First-principles data

With r2SCAN+SOC + a Boltzmann size-effect model, we obtain for purple plague (AuAl2) (monocrystalline, zero surface specularity, mean over crystallographic orientations) (remark: not checked against measurements; its bulk resistivity comes from a calculation that missed its lab check) a thin-film resistivity at 295 K (5 nm thick) of 17.5 μΩ cm, a thin-film resistivity at 295 K (10 nm thick) of 12.4 μΩ cm, a thin-film resistivity at 295 K (20 nm thick) of 9.60 μΩ cm and a thin-film resistivity at 295 K (50 nm thick) of 7.87 μΩ cm.

With r2SCAN + a Boltzmann size-effect model, we obtain for SrNi3Ge2 in P6_3/mmc (single-crystalline, (11-20) top surface, I ∥ [1-100], specularity parameter p = 0 at all surfaces) (remark: not checked against measurements; its bulk resistivity comes from a calculation that missed its lab check) a thin-film resistivity at 295 K (5 nm thick) of 16.3 μΩ cm, a thin-film resistivity at 295 K (10 nm thick) of 12.7 μΩ cm and a thin-film resistivity at 295 K (20 nm thick) of 10.6 μΩ cm.

Calculations on fcc Ca in Fm-3m (monocrystalline, zero surface specularity, mean over crystallographic orientations) with RPBE + a Boltzmann size-effect model yield a thin-film resistivity at 295 K (5 nm thick) of 17.7 μΩ cm, a thin-film resistivity at 295 K (10 nm thick) of 12.5 μΩ cm, a thin-film resistivity at 295 K (20 nm thick) of 9.58 μΩ cm and a thin-film resistivity at 295 K (50 nm thick) of 7.71 μΩ cm.

Calculations on B27 TiSi (monocrystalline, zero surface specularity, mean over crystallographic orientations) with RPBE + a Boltzmann size-effect model (remark: not checked against measurements; its bulk resistivity comes from a calculation that missed its lab check) yield a thin-film resistivity at 295 K (5 nm thick) of 50.8 μΩ cm, a thin-film resistivity at 295 K (10 nm thick) of 37.2 μΩ cm, a thin-film resistivity at 295 K (20 nm thick) of 29.7 μΩ cm and a thin-film resistivity at 295 K (50 nm thick) of 25.0 μΩ cm.